Within r²SCAN, an Al–La defect pair (AlHf–LaHf) in orthorhombic HfO2 (Pca21) is found to have a metastable ε(-/2-) − Ev of 0.66 eV.
A Cd vacancy defect (VCd) in wurtzite-stannite Cu2CdGeSe4 (in the growth limit that most favours this defect) was studied in r²SCAN with HSE06 band edges (remark: further charges may be stable), where its defect formation energy of the -1 charge state for EF at the valence band edge equals 1.83 eV and its defect formation energy of the -2 charge state for EF at the valence band edge equals 2.03 eV.
Within r²SCAN+rVV10 with HSE06 band edges, In on the Bi site (InBi) in monoclinic BiIn2GaS6 (P21/m) (remark: further charges may be stable) is found to have a no. of unpaired electrons for defect charge 0 of 0.00, a no. of unpaired electrons for defect charge -1 of 1 and a no. of unpaired electrons for defect charge -2 of 0.00.
Within r²SCAN+rVV10, monoclinic CoSnSe3 (P21/m) is found to have an energy of exfoliation of 21.7 meV/Å², an E_exf of 52 meV per atom, a N(EF) of the monolayer of 0.32 per eV per atom, a single-layer work function Φ of 5.37 eV and a layer height h from lowest to highest nucleus of 6.11 Å.
A substitutionally disordered alloy of Cd0.25Zn0.75SnAs2 (I-42d) was studied in r²SCAN+rVV10, where its energy of mixing equals 4.7 meV per atom, its mixing enthalpy interaction parameter equals 0.101 eV per shared site, its density equals 5.59 g/cm^3 and its deviation from Vegard's law, (V − V_Vegard)/V_Vegard equals 0.0 %.
Within r²SCAN+rVV10, the (100) face of cubic La3Au3Bi4 (I-43d) (terminated by 2 Bi over La2Au2) is found to have a WF of 3.87 eV.
A F vacancy defect (VF) in tetragonal SrBiSe2F (P4/nmm) (in the growth limit that most favours this defect) was studied in r²SCAN+rVV10 with HSE06 band edges (remark: By its imaginary polar vibration the perfect crystal would distort at 0 K, and these numbers are for the undistorted form), where its defect formation energy of the +1 charge state for EF at the valence band edge equals -0.20 eV and its defect formation energy of the 0 charge state for EF at the valence band edge equals 0.80 eV.
The (110) face of monoclinic Nb2O3 (C2/c) (terminated by O over O and Nb) was studied in r²SCAN, where its mean in-plane tensile surface stress equals -0.3 N/m.
Within r²SCAN, the (0001) face of hexagonal EuAgP (P63/mmc) (terminated by half a layer of Eu over AgP) is found to have an outward displacement of the outermost Eu atoms relative to the slab centre of -0.31 Å.
Within r²SCAN+rVV10 with HSE06 band edges, an I vacancy defect (VI) in orthorhombic TaI2Cl2 (Immm) (4j, frac. coords. 0.5 0 0.19) (remark: further charges may be stable) is found to have a zero-phonon transition energy for hole capture by the q = 0 defect of 1.52 eV, a Franck-Condon shift dFC for capture of a hole by a center of charge 0 of 0.18 eV, an average phonon energy for hole capture in charge state 0 of 26 meV, a lower bound to the Huang-Rhys S factor for hole capture at a centre in charge state 0 of 6.8, a classical hole capture barrier (q = 0) of 2.53 eV and a free-to-bound emission peak (radiative hole capture, initial q = 0) of 1.34 eV.
Within r²SCAN, the (10-11) face of rhombohedral CaNbO3 (R3c) (terminated by O over Nb, O and Ca) is found to have a WF of 4.10 eV.
A Sc–Sr defect pair (ScHf–SrHf) in monoclinic ordered Hf0.5Zr0.5O2 (Pc) (atomically ordered alloy) was studied in HSE06 (remark: the host may rearrange around Sc_Hf–Sr_Hf(+2); the host may rearrange around Sc_Hf(+1); the host may rearrange around Sr_Hf(+2)), where its E_bind (Fermi level at the host's own trapped hole's level, positive if bound) equals 0.33 eV.